Calculated properties

| crystal | symmetry | system | theory | remark | result |
|---|---|---|---|---|---|
| amorphous InGaZnO_x (In/Ga/Zn molar ratio 2/1/3) | - | Zn atom (bonded to 5 O at 1.99 to 2.20 Å), undefected host, quenched structure no. 2 | r²SCAN | such values missed their lab check; a learned potential made the glass | nuclear quadrupole coupling constant C_Q of ⁶⁷Zn 16.5 MHz; electric-field-gradient (EFG) asymmetry η 0.87 |
| amorphous SiBCN with 8 at.% H (Si₂₈B₂₄N₅₄C₈H₁₀ model) | - | reaction B-C + H2O → B-OH + H-C of one molecule with one B-C bond, at one 1.6 Å bond picked as typical, with the attacked B bonded to 2 N and 1 C, and the leaving C to 4 B at angles of 108°, 118° and 119° to the bond, before the molecule comes | r²SCAN+rVV10 | the glass is a bond-switching model | net Bader charge of the boron atom under attack 2.16 e; atoms-in-molecules (AIM) net charge of the leaving carbon -2.48 e |
| C–H activation step C5H6(a) → C5H5(a) + H(a) on rhodium (211) | - | - | RPBE//rev-vdW-DF2 | not checked against measurements | ΔE_r (each adsorbed species calculated separately) -0.14 eV |
| glassy In₂O₃ | - | In atom (bonded to 6 O; 3.81 Å from the defect) at an O vacancy holding one H (charge +1; as H on metal; the missing O was bonded to 3 In; nearest metals In at 2.2 Å, In at 2.2 Å, In at 2.3 Å, In at 3.8 Å and In at 3.8 Å) | r²SCAN | such values missed their lab check, which had only other elements; a learned potential made the glass | quadrupole coupling constant C_Q of ¹¹⁵In 166 MHz; electric-field-gradient (EFG) asymmetry η 0.67 |
| wet-chemical scission of the hafnium silicate model compound HfF₃–OSi(OH)₃ at its Hf–O bond by aqueous H₂O₂ along a pathway that conserves the O–O bond | - | explicit solvation by 3 further H2O, 1 mol dm⁻³ etchant, mechanism in which the metal first coordinates the new ligand | ωB97M-V/C-PCM//B3LYP-D4 | this method missed its lab check; includes the metal's uptake of water; the metal may hold too few waters; forms with a further bridge, which can be much lower, were left out | ΔG_RC relative to isolated reactants (T = 25 °C) -119.3 kJ/mol; G(TS1) − G(separated reactants) for Hf–O formation at 25 °C -95.6 kJ/mol; G_rel of the 1st intermediate (intact bond, new metal-bound group other than H2O, T = 25 °C, referenced to separated reactants) -107.4 kJ/mol; ΔG‡ of TS2 (2 H transfers) measured from the separated reactants at 25 °C -58.4 kJ/mol; free energy of intermediate 2, with the bond unbroken and a new non-aqua ligand on the metal centre, relative to the isolated reactants at 25 °C -95.1 kJ/mol; Gibbs free energy of TS3 (Hf-O bond cleavage) relative to the separated reactants at 25 °C -45.9 kJ/mol |
| tetragonal TiAl₃ | I4/mmm | Pt_Ti, chemical-potential range limited by precipitation of the pure elements or by vacancies forming spontaneously, without other compounds as competing phases | PBEsol on r²SCAN geometries | not checked against measurements | solution energy of Pt under Ti-rich conditions, relative to bulk Pt 0.15 eV; solution energy of Pt under Al-rich conditions, relative to bulk Pt -1.47 eV |
| the aqueous cleavage of the Si-O bond of Si(CH3)(OH)2-OSiH3 (a cluster model of a low-k organosilicate) by water | - | 3 further explicit waters, in pure water, associative path | LC-ωPBE-D3(BJ)/SMD//B3LYP-D4 | this method missed its lab check | maximum Gibbs energy rise from the reactants or any minimum to a later transition state at 25 °C 108.7 kJ/mol; common logarithm of the transition-state theory (TST) rate per bond per second in pure water at 25 °C -6.2 |
| Ge-substituted GaN (P63mc, N-site dopant fraction 2.78%, dopant concentration 1.2×10²¹ cm⁻³) | - | neutral dopants arranged periodically, fixed undoped r2SCAN cell, without spin-orbit interaction | HSE06 on r²SCAN geometries | not checked against measurements | band velocity relative to the undoped band's (corrected for the array's band folding, valence band, at the level that one hole per dopant would reach) 0.96; spectral weight kept by the valence band after unfolding, at the nominal E_F for one hole per dopant 70 %; share of the band on Ge (valence band, at the level that one hole per dopant would reach) 0.3 %; share of the band on the replaced atom before doping (valence band, at the level that one hole per dopant would reach) 2.1 % |
| interstitial O in amorphous In-Ga oxide (In:Ga = 1:2) | - | at a site where it rests at charge 0 as a peroxide ion, with O bonded to Ga at 1.91 Å, Ga at 1.94 Å, and O bonded to Ga at 1.99 Å, Ga at 2.03 Å, Fermi level at the conduction band minimum, against ½O2 | HSE06 (relaxed in HSE06) | a learned potential made the glass; not checked against measurements, and a related check on crystals missed; one site in one model | E^f (q = 0) 1.05 eV; E^f (q = -1) 0.44 eV; E^f (q = -2) -1.05 eV |
| bare (110)-oriented molybdenum surface | - | surface Mo atom (bonded to 10 Mo, and to Al of the adsorbate; 0.1 Å below the adsorbate-free surface's top heavy atom; one of 2 alike) beside reacted AlMe2(OiPr) (split into C4H10AlO (on Mo) and CH3 (on Mo)), 0.89 nm⁻² coverage | RPBE ΔSCF on r²SCAN+rVV10 geometries | its lab check passed, but had no case like this; other products may be lower | binding energy of the Mo 3d5/2 photoemission line (zero at the Fermi level, calibrated using one measured line) 227.43 eV; XPS chemical shift of Mo 3d5/2 from the substrate component -0.47 eV |
| an extra Au atom in hydrogenated amorphous silicon, with 10% H | - | charge 0, mean over cells' lowest sites | HSE06 on r²SCAN geometries | not checked against measurements; a learned potential made the glass; charge or spin leaves the guest in some cells; the glass settled further in some cells | E_sol (ref. free Au atom) -2.94 eV |
| (101) face of alpha-cristobalite SiO₂ carrying 4.9 hydroxyls per square nanometre as single silanols | - | intact adsorbed BH3, 0.61 nm⁻² coverage | r²SCAN on r²SCAN+rVV10 geometries | - | vacuum level with the adsorbate relative to that of the adsorbate-free surface 0.32 eV |